{"formula": "cubic (zinc blende) AlN with 6.25 cation% substitutional Mg and compensating N vacancies (2.08% of N sites)", "case": "fully relaxed Al45Mg3N47 supercell, one special quasi-random structure", "xc": "HSE06 on r2SCAN+rVV10 geometries", "remark": "this method missed its lab check", "computed bandgap (counting any defect levels) [eV]": 2.11}
{"formula": "La-doped polar orthorhombic HfO2 (Pca2₁) with La on 6.25% of cation sites and charge-compensating vacancies on 1.56% of O sites", "case": "(111) epitaxial film, 0% biaxial strain, alloy modeled by one Hf30La2O63 SQS, polarization reversal of 32 formula units along the lowest path found without constraints", "xc": "HSE06 on r2SCAN+rVV10 geometries", "remark": "the saddle is unconfirmed", "computed bandgap (at the transition state) [eV]": 5.75}